Al3In2GaSe6 [Cm]
functional: rev-vdW-DF2
hole mass (harmonic mean over directions): 0.281 m_e
energy of mixing from In5GaSe6 and Al5GaSe6 in the Cm structure: -10.67 meV/atom

WMoPbK₂O₈ [No. 160]
functional: DFT-r2SCAN
hole mass (harmonic mean over directions): 1.076 m_e
energy of mixing from K2PbMo2O8 and K2PbW2O8 in the R-3m structure: 0.135 meV/atom

Ti₂ZrHfMg₄O₁₂ [No. 146]
functional: DFT-r2SCAN
hole mass (harmonic mean over directions): 3.332 m_e
energy of mixing from Mg2ZrTiO6 and Mg2HfTiO6 in the R3 structure: 0.614 meV/atom

Bi5SbS3Te6 [Cm], sheet, 1 layer
functional: rVV10
hole mass (harmonic mean over directions): 0.357 m_e

Al₄CdSbAs₃Se [No. 6]
functional: DFT-PBEsol
hole mass (harmonic mean over directions): 0.267 m_e
median energy of the optical transitions: 4.060 eV
energy of mixing from CdAl4As4Se and CdAl4Sb4Se in the R3m structure: 12.57 meV/atom

Sn₃PbSe₄ [No. 6]
functional: SOGGA
hole mass (harmonic mean over directions): 0.107 m_e

AlCsTe₂ [No. 15]
functional: DFT-PBEsol
hole mass (harmonic mean over directions): 0.767 m_e
shear modulus (Hill average): 5.88 GPa
Young's modulus (Hill average): 15.10 GPa
Poisson's ratio (Hill average): 0.284
longitudinal speed of sound in a polycrystal: 2.118 km/s
transverse speed of sound in a polycrystal: 1.163 km/s

K₂RbP [No. 225]
functional: DFT-r2SCAN
remark: doubtful
hole mass (harmonic mean over directions): 1.163 m_e

ZnCd₂MgTe₃S [No. 8]
functional: DFT-PBEsol
hole mass (harmonic mean over directions): 0.236 m_e
energy of mixing from MgCd2ZnTe4 and MgCd2ZnS4 in the P-42m structure: 29.00 meV/atom

Zn₃S₂Te [No. 186]
functional: DFT-r2SCAN
hole mass (harmonic mean over directions): 0.333 m_e

Al₄LuLa₃O₁₂ [No. 229]
functional: MS1
remark: doubtful
hole mass (harmonic mean over directions): 0.850 m_e

PdP₂S₆ [No. 5], two-dimensional crystal, thickness of 3 layers
functional: DFT (LDA)
hole mass (harmonic mean over directions): 0.673 m_e